DFT-PBEsol run on Rh [Fm-3m, no. 225], C interstitial at the 60° 1/2⟨110⟩ dislocation, b = 1/2⟨110⟩, line direction ⟨110⟩, slip plane (111), defect spacing of 8.0 Å along the line finished: C nearest-neighbour distance in bulk = 1.99 Å, q_Löwdin(C), bulk = -0.59 e